We ran r2SCAN+rVV10 on the ligand transfer F* + HBr → Br* + HF, which hands Br to a top Si atom (originally bonded to 3 O and 1 F) on α-cristobalite SiO2(101) with 4.9 F per nm² (1.63 nm² cell) (remark: not checked against measurements) and found that its binding energy of the reactant on the surface before reaction (negative if bound) is -0.23 eV, its reaction energy from the separated reactants to the separated products is 0.61 eV, its ΔE from separated reactants to adsorbed products, prior to desorption is 0.38 eV and its E_des(product) is 0.23 eV.